Simulation summary

formula, system, functional, remark, harmonic frequency ω [1/cm]
α-cristobalite SiO2(101) with 4.9 single silanols per nm², "band of the skeletal bend at CH bonded to two C and Ru (mixed with the antisymmetric Ru-C stretch of CH bonded to two C and Ru; one mode per cell) at the reacting site after the step O-H* + Ru(EtCp)(dmpd) → O-Ru(EtCp)* + Hdmpd (dmpd = 2,4-dimethylpentadienyl), 1.6 nm² cell", rev-vdW-DF2, such values missed their lab check in r2SCAN+rVV10; the product may have lower forms, 558
clean Si(111)-2×2 with adatoms, "band of the Si-Si stretch of SiH2 bonded to two Si (mixed with the Si-Si stretch of SiH3 bonded to Si; motion of the slab's own bonds; one mode per cell) at the reacting site after the step Si2H6(g) → Si2H5* + H* (at an adatom and the nearest rest atom (bare Si and bare Si)), 1.5 nm² cell", DFT (PBEsol), the product may have lower forms, 457